DFT results

compound  symmetry  system  functional  remark  result
baddeleyite-type hafnium dioxide  -  W–H defect pair (W_Hf–Hᵢ), net spin 1 μB at charge 0 and 2 μB at charge -1  hybrid DFT (HSE06)  the host also self-traps holes; such energies were too low in their lab check  Eem for hole capture at q = -1 (vertical, if radiative) 3.33 eV
sapphire (aluminium oxide)  -  Al-site Re (Re_Al), net spin 2 μB at charge +2 and 3 μB at charge +1  HISS  such values missed their lab check  classical (Franck-Condon) emission energy for radiative electron capture at charge +2 5.79 eV; vertical photoionization energy for electron emission from charge state +1 8.26 eV; Eem for hole capture at q = +1 (vertical, if radiative) 1.19 eV; vertical optical ionization energy, hole to the valence band, initial charge state +2 3.65 eV
4H-SiC  P63mc  Mg on Si's site next to Mg on Si's site, on the hexagonal site of Si and the quasi-cubic site of Si, net spin 3 μB at charge -1 and 2 μB at charge -2, in a metastable form at charge -2  DD-r2SCAN  the spin is unsure; the pair isn't bound at some charges; such values missed their lab check  classical (Franck-Condon) emission energy for radiative electron capture at charge -1 1.81 eV; vertical photoionization energy for electron emission from charge state -2 2.60 eV; Eem for hole capture at q = -2 (vertical, if radiative) 0.90 eV; vertical optical ionization energy, hole to the valence band, initial charge state -1 1.70 eV
monoclinic zirconium oxide  -  Zr-site Pt (Pt_Zr), net spin 1 μB at charge -1 and 0 μB at charge -2, in a metastable form at charge -1  hybrid DFT (HSE06)  one charge is never the lowest (negative U); the host also self-traps holes; such energies were too low in their lab check  Eem for hole capture at q = -2 (vertical, if radiative) 1.25 eV; vertical optical ionization energy, hole to the valence band, initial charge state -1 3.31 eV
hexagonal La2O3  P-3m1  Sb on La's site, net spin 0 μB at charge +2 and 1 μB at charge +1, in a metastable form at charge +2  DFT (r2SCAN)  one charge is never the lowest (negative U); the host also self-traps holes; such energies were too low in their lab check  Eem for hole capture at q = +1 (vertical, if radiative) 0.07 eV; vertical optical ionization energy, hole to the valence band, initial charge state +2 2.53 eV
hafnium zirconate (HfZrO₄)  Pc  Y–H defect pair (Y_Zr–Hᵢ), net spin 0 μB at charge 0 and 1 μB at charge -1  DD-r2SCAN  one charge is never the lowest (negative U); the host also self-traps holes; such values missed their lab check  Eem for hole capture at q = -1 (vertical, if radiative) 4.55 eV
wurtzite gallium(III) nitride  -  Li–Zn defect pair (Li_Ga–Zn_Ga), net spin 1 μB at charge -2 and 0 μB at charge -3  HISS  the pair isn't bound at some charges; such values missed their lab check  classical (Franck-Condon) emission energy for radiative electron capture at charge -2 0.75 eV; vertical photoionization energy for electron emission from charge state -3 2.38 eV; Eem for hole capture at q = -3 (vertical, if radiative) 1.68 eV; vertical optical ionization energy, hole to the valence band, initial charge state -2 3.31 eV
wurtzite AlN  P63mc  Ga on Al's site next to a vacancy of N, net spin 0 μB at charge +1 and 1 μB at charge 0  hybrid DFT (HSE06)  such energies were too low in their lab check  classical (Franck-Condon) emission energy for radiative electron capture at charge +1 0.67 eV; vertical photoionization energy for electron emission from charge state 0 2.39 eV; Eem for hole capture at q = 0 (vertical, if radiative) 3.20 eV; vertical optical ionization energy, hole to the valence band, initial charge state +1 4.92 eV
beta-gallia  -  Hf–vacancy defect pair (Hf_Ga–Vac_Ga), on the Ga site with 4 O neighbours at a mean 1.84 Å and the Ga site with 4 O neighbours at a mean 1.84 Å, net spin 1 μB at charge -1 and 0 μB at charge -2, in a metastable form at charge -2  hybrid DFT (HSE06)  it has rearranged away from the named sites; one charge is never the lowest (negative U); such energies were too low in their lab check  classical (Franck-Condon) emission energy for radiative electron capture at charge -1 0.68 eV; vertical photoionization energy for electron emission from charge state -2 3.16 eV
ZB gallium(III) arsenide  -  interstitial C (Cᵢ), net spin 1 μB at charge +1 and 2 μB at charge 0, in a metastable form at charge +1  hybrid DFT (HSE06)  the spin is unsure; such energies were too low in their lab check  classical (Franck-Condon) emission energy for radiative electron capture at charge +1 0.97 eV; vertical photoionization energy for electron emission from charge state 0 1.26 eV; Eem for hole capture at q = 0 (vertical, if radiative) 0.09 eV; vertical optical ionization energy, hole to the valence band, initial charge state +1 0.38 eV
C  Fd-3m  Co on C's site, net spin 0 μB at charge +1 and 1 μB at charge 0  HISS  such values missed their lab check  classical (Franck-Condon) emission energy for radiative electron capture at charge +1 3.70 eV; vertical photoionization energy for electron emission from charge state 0 4.26 eV; Eem for hole capture at q = 0 (vertical, if radiative) 1.76 eV; vertical optical ionization energy, hole to the valence band, initial charge state +1 2.32 eV